First-principles data

Compound, Space group, expt., Theory, Result
triclinic NaF2, P-1, -, r²SCAN+rVV10, density 2.65 g cm⁻³; crystal binding energy relative to isolated atoms 2.98 eV atom⁻¹
cubic LiRu2O4, Fd-3m, -, r²SCAN, density 6.12 g cm⁻³; E_compound − E_competing phases 39 meV atom⁻¹; crystal binding energy relative to isolated atoms 4.98 eV atom⁻¹
SrPtIn, Pnma, -, r²SCAN, density 8.98 g cm⁻³; E_compound − E_competing phases -16 meV atom⁻¹; crystal binding energy relative to isolated atoms 4.17 eV atom⁻¹; total density of states (TDOS) at E_F 0.48 per eV per atom
tetragonal BaAgO2, P4/mmm, -, r²SCAN, density 6.24 g cm⁻³; E_compound − E_competing phases 102 meV atom⁻¹; crystal binding energy relative to isolated atoms 4.17 eV atom⁻¹; total density of states (TDOS) at E_F 0.51 per eV per atom
monoclinic ZnTa2O6, P21/c, -, r²SCAN, density 8.46 g cm⁻³; E_compound − E_competing phases 19 meV atom⁻¹; crystal binding energy relative to isolated atoms 6.60 eV atom⁻¹
orthorhombic LaCrSb3, Pbcm, -, PBE, density 7.12 g cm⁻³; E_compound − E_competing phases 30 meV atom⁻¹; crystal binding energy relative to isolated atoms 3.79 eV atom⁻¹; total density of states (TDOS) at E_F 0.48 per eV per atom
Sr2FeCrO5, Ima2, -, r²SCAN+U, density 5.02 g cm⁻³
matlockite-type PbIF, -, -, PBE, density 6.39 g cm⁻³; E_compound − E_competing phases 18 meV atom⁻¹; crystal binding energy relative to isolated atoms 3.31 eV atom⁻¹
NpGa2, P6/mmm, -, r²SCAN, density 9.57 g cm⁻³; E_compound − E_competing phases -75 meV atom⁻¹; crystal binding energy relative to isolated atoms 3.90 eV atom⁻¹; total density of states (TDOS) at E_F 0.50 per eV per atom
Be7B11, C222, -, PBE, density 2.45 g cm⁻³; crystal binding energy relative to isolated atoms 5.29 eV atom⁻¹; total density of states (TDOS) at E_F 0.07 per eV per atom
cubic Fe4Co3As, Im-3m, -, r²SCAN, density 8.39 g cm⁻³; E_compound − E_competing phases 194 meV atom⁻¹; crystal binding energy relative to isolated atoms 4.48 eV atom⁻¹; total density of states (TDOS) at E_F 0.72 per eV per atom
Na2LiAs, F-43m, -, r²SCAN, density 2.75 g cm⁻³; E_compound − E_competing phases 65 meV atom⁻¹; crystal binding energy relative to isolated atoms 2.23 eV atom⁻¹
K2BiTeO6, Fm-3m, -, r²SCAN, density 6.05 g cm⁻³; crystal binding energy relative to isolated atoms 3.73 eV atom⁻¹; total density of states (TDOS) at E_F 0.09 per eV per atom
cubic LiMnNiSi, F-43m, -, r²SCAN, density 5.31 g cm⁻³; crystal binding energy relative to isolated atoms 3.92 eV atom⁻¹; total density of states (TDOS) at E_F 0.161 per eV per atom
Na7Fe3O10, C2/m, -, r²SCAN+U, density 3.71 g cm⁻³
antifluorite Na2Te, -, "density 2.9 g/cm³, cohesive energy 2.52 eV per atom (heats of formation)", PBE, density 2.92 g cm⁻³; crystal binding energy relative to isolated atoms 2.47 eV atom⁻¹
OsNF5, P-1, -, r²SCAN, density 4.84 g cm⁻³; crystal binding energy relative to isolated atoms 4.07 eV atom⁻¹
monoclinic Co2Al3F15, P2, -, r²SCAN+U, density 3.22 g cm⁻³; E_compound − E_competing phases 36 meV atom⁻¹
Al(SeO3)Br·6H2O, R3c, -, r²SCAN+rVV10, density 2.46 g cm⁻³; E_compound − E_competing phases 10 meV atom⁻¹; crystal binding energy relative to isolated atoms 3.81 eV atom⁻¹
hexagonal VCoB4, P6/mmm, -, r²SCAN, density 5.69 g cm⁻³; E_compound − E_competing phases 120 meV atom⁻¹; crystal binding energy relative to isolated atoms 6.07 eV atom⁻¹; total density of states (TDOS) at E_F 0.23 per eV per atom
hexagonal RbLaO2, P63/mmc, -, PBE, density 5.28 g cm⁻³; E_compound − E_competing phases -84 meV atom⁻¹; crystal binding energy relative to isolated atoms 5.40 eV atom⁻¹
monoclinic Cs2Ba3Cu2Sb2S10, C2/m, -, r²SCAN+rVV10, density 4.55 g cm⁻³; E_compound − E_competing phases -11 meV atom⁻¹; crystal binding energy relative to isolated atoms 4.05 eV atom⁻¹
orthorhombic VF3, Imma, "VF3 (hexagonal, R-3c): density 3.363 g/cm³", r²SCAN+U+rVV10, density 3.46 g cm⁻³; E_compound − E_competing phases 17 meV atom⁻¹
monoclinic SrAg3(PO4)2, C2/m, -, r²SCAN, density 5.48 g cm⁻³; E_compound − E_competing phases 41 meV atom⁻¹; crystal binding energy relative to isolated atoms 4.70 eV atom⁻¹